At the r2SCAN+U and HSE06 level, Ni$_{2}$FeGeO$_{6}$ [P1] shows a high-frequency dielectric constant of 5.88, an ionic dielectric constant of 8.19, an index of refraction of 2.42, a birefringence of 0.314, a sub-gap reflectivity R of 0.173 and an electronic polarizability volume of 14.2 Å³ per formula unit. According to r2SCAN, NaTlO$_{2}$ [R$\bar{3}$m] (remark: without LO-TO splitting) has a maximum zone-center phonon frequency (no LO-TO splitting) of 436 cm^-1. According to r2SCAN and r2SCAN+rVV10, BaAg$_{2}$SiSe$_{3}$S [P1] (remark: signs depend on the cell's orientation) has a r62 Pockels coefficient of 1.04 pm/V, a r31 Pockels coefficient of 0.87 pm/V, a r12 Pockels coefficient of 0.79 pm/V, a r13 Pockels coefficient of -0.77 pm/V, a r33 Pockels coefficient of 0.75 pm/V and a r61 Pockels coefficient of 0.55 pm/V. At the HSE06 + spin-orbit coupling level, Pt$_{2}$TeSe$_{3}$ [C2/m] shows a zero-doping Seebeck coefficient at 300 K in the third most conductive principal direction of 267 μV K⁻¹, a zero-doping Seebeck coefficient at 600 K in the third most conductive principal direction of 61 μV K⁻¹ and a zero-doping Seebeck coefficient at 900 K in the third most conductive principal direction of -30 μV K⁻¹. According to r2SCAN+U, PrCrTeO6 [P-31c, #163] (T/K = 600) has a wavenumber below which modes carry 50% of the heat in a polycrystal with 100 nm grains of 83 cm^-1 and a wavenumber below which modes carry 90% of the heat in a polycrystal with 100 nm grains of 329 cm^-1. According to r2SCAN+rVV10, BaZnOTe [P6$_{3}$mc] has a mean phonon frequency ⟨ω⟩ for Ba atoms of 94 cm^-1, a mean phonon frequency ⟨ω⟩ for Zn atoms of 152 cm^-1, a mean phonon frequency ⟨ω⟩ for O atoms of 350 cm^-1 and a mean phonon frequency ⟨ω⟩ for Te atoms of 101 cm^-1. According to r2SCAN, TiPdPtAu [I$\bar{4}$m2] has a mean atomic volume of 15.5 A^3/atom. At the r2SCAN and r2SCAN+rVV10 level, Ba$_{6}$Te$_{5}$Se [C2/m] shows a low-frequency dielectric constant of 11.5. According to HSE06 + spin-orbit coupling, electrons in defect chalcopyrite ZnGa2Te4 [I-4] has a peak τ-scaled power factor σS²/τ at 300 K under the constraint abs(S) ≥ 100 μV K⁻¹ of 8.8 ×10¹⁰ W/(m K² s) and a peak τ-scaled power factor σS²/τ at 600 K under the constraint abs(S) ≥ 100 μV K⁻¹ of 34 ×10¹⁰ W/(m K² s). According to r2SCAN, Hf$_{5}$Si$_{3}$ [P6$_{3}$/mcm] (at 600 kelvin) has a median speed of heat-carrying phonons along the highest-κ direction of 2.2 km/s and a median heat-carrier lifetime in the most thermally conductive direction of 20 ps. At the HSE06 + spin-orbit coupling level, SrZn$_{2}$Sb$_{2}$ [P$\bar{3}$m1] shows a σ$_{a}$/τ (undoped, 300 K) of 0.13 ×10¹⁸ per Ω m s, a σ$_{a}$/τ (undoped, 600 K) of 1.4 ×10¹⁸ per Ω m s, a σ$_{a}$/τ (undoped, 900 K) of 3.9 ×10¹⁸ per Ω m s, an undoped conductivity σ along lattice vector c divided by scattering time τ at 300 K of 0.044 ×10¹⁸ per Ω m s, an undoped conductivity σ along lattice vector c divided by scattering time τ at 600 K of 0.36 ×10¹⁸ per Ω m s and an undoped conductivity σ along lattice vector c divided by scattering time τ at 900 K of 1.0 ×10¹⁸ per Ω m s. At the r2SCAN level, the 2p core orbital of sulfur in BaCoOS [Cmcm] (reference: 2H-TaS2, in space group 194) shows a core-electron binding energy (CEBE) measured from the VB top of 161.12 eV, a core-level binding energy shift of 0.31 eV, an initial-state contribution to the core-level shift of -0.31 eV and a final-state contribution to the CLS of 0.61 eV. At the HSE06 + spin-orbit coupling level, AgZnGaTe3 [Cm] shows a S (undoped, highest-σ direction, 600 K) of -138 μV K⁻¹, a S (undoped, highest-σ direction, 900 K) of -121 μV K⁻¹, an intrinsic thermopower along the second most conductive direction at 600 K of -470 μV K⁻¹, an intrinsic thermopower along the second most conductive direction at 900 K of -305 μV K⁻¹, a zero-doping Seebeck coefficient at 600 K in the third most conductive principal direction of -722 μV K⁻¹ and a zero-doping Seebeck coefficient at 900 K in the third most conductive principal direction of -511 μV K⁻¹. At the r2SCAN+U level, NiMnCr2O6 [R3] (at 300 K) shows a κ$_{L}$ along a in a single 100 nm grain of 13 W/m·K, a lattice thermal conductivity κ$_{L}$ of an individual 100 nm crystallite along the b axis of 13 W/m·K and a lattice thermal conductivity κ$_{L}$ of an individual 100 nm crystallite along the c axis of 13 W/m·K. According to r2SCAN + spin-orbit coupling, hole transport in Sr$_{8}$Sb$_{4}$OF$_{2}$ [I4/mmm] has a thermoelectric power at 600 K and a carrier density of 1e+18 cm⁻³ of 515 μV K⁻¹, a thermoelectric power at 600 K and a carrier density of 1e+19 cm⁻³ of 319 μV K⁻¹, a thermoelectric power at 600 K and a carrier density of 1e+20 cm⁻³ of 146 μV K⁻¹ and a thermoelectric power at 600 K and a carrier density of 1e+21 cm⁻³ of 65 μV K⁻¹. At the r2SCAN level, Ga$_{2}$Se$_{2}$S [Cc] (remark: signs depend on the cell's orientation) shows a piezoelectric stress constant (e$_{11}$) of 0.13 C/m2, a piezoelectric stress constant (e$_{12}$) of 0.05 C/m2, a piezoelectric stress constant (e$_{13}$) of -0.05 C/m2, a piezoelectric stress constant (e$_{15}$) of 0.06 C/m2, a piezoelectric stress constant (e$_{24}$) of 0.09 C/m2 and a piezoelectric stress constant (e$_{26}$) of 0.00 C/m2.